Simulation summary

the first intermediate in the aqueous cleavage of the Si-N bond of Si(OH)3-NHSiH3 (a cluster model of silicon nitride) by acid hydrolysis with H3O⁺ (3 further explicit waters, etchant at 1 mol/L, associative path; at this point: adduct) was studied in B3LYP-D4/C-PCM, where its Si-N distance (bond to the leaving group) equals 1.941 Å.

Within HSE06 hybrid DFT, interstitial tungsten in cubic AlSb (with the pure elements as reservoirs) (remark: a lower state may be missing; a hybrid suits this metal reservoir poorly; not checked against measurements) is found to have a formation energy with Fermi level in mid gap of 4.07 eV, a most stable charge with Fermi level in mid gap of 0.00 e, a formation energy with Fermi level at valence band top (charge +2) of 3.32 eV, a formation energy with Fermi level at valence band top (charge +1) of 3.47 eV and a formation energy with Fermi level at valence band top (charge 0) of 4.07 eV.

Within HSE06 (partly with r2SCAN force constants) + T-matrix and Boltzmann transport, interstitial phosphorus in rock-salt MgO (charge +3, no free-carrier scattering, 1e20 defects/cm³) (remark: the same calculation in r2SCAN missed its lab check on dopants that give free carriers; the defect's scattering is probably a little low) is found to have a reduction of the lattice thermal conductivity at 300 K of 44 % and an added thermal resistivity at 300 K of 14 m K/kW.

Within detailed balance with unit sticking on rev-vdW-DF2, Ti(C6H6)2 on the Si-terminated C49-TiSi2(021) surface (a < c < b) (remark: this method missed its lab check on binding energies) is found to have a log10 of the desorption rate constant in s⁻¹ (200 °C) of 8.4, a log10 of the desorption rate constant in s⁻¹ (300 °C) of 9.8 and a log10 of the desorption rate constant in s⁻¹ (400 °C) of 10.8.

Mo(C6H6)2 adsorbed on AlN(0001) with a mixed 3:1 NH2:NH3 termination, one group on every top Al atom (1.00 nm² cell) was studied in rev-vdW-DF2//r2SCAN+rVV10 (remark: not checked against measurements; a structure isn't fully relaxed; the polar slab has an unscreened field), where its molecular adsorption energy (negative if bound) equals -0.52 eV.

Within r2SCAN+rVV10//rev-vdW-DF2, the surface reaction between Al(CH3)3F* and MoO2F* giving Al(CH3)2F* and MoO2(CH3)F* on molybdenum (110) (remark: this method puts whole depositions too far uphill; a pose with a barely broken bond is lower) is found to have a reaction energy (each species adsorbed separately) of -0.54 eV.

the reaction Ru(tmm)(CO)3(g) + 11/3 O3(g) → Ru(s) + 4 CO2(g) + 3 CO(g) + 3 H2O(g) (tmm: trimethylenemethane) was studied in ωB97M(2) with measured sublimation enthalpies (remark: the same calculation in ωB97M-V missed its lab check), where its reaction enthalpy at 298 K equals -29.18 eV.

Within RPBE on rescaled rev-vdW-DF2 geometries, inward transport of atomic fluorine at the CoSi2 (111) facet terminated by silicon (2.0 F atoms/nm², from its most stable site on the surface to that up to 2.58 Å deep) (remark: not checked against measurements; the thin clean slab is slightly more stable with its upper planes slid; the saddle leads to a state with a displaced host atom) is found to have an overall barrier (without zero-point energy) of 4.60 eV.